MgZnFe2Pd12 (I4/mmm); r2SCAN; net magnetic moment μ 0.6 μB/atom
CoPtNi2Al4 (P4mm), (110) face, t_film = 8.1 Å; HSE06; net magnetic moment μ 0.2 μB/atom